formula	symmetry	method	computed minimum direct band gap [eV]
Li2Mg(CO3)2	C2/m, No. 12	HSE	7.03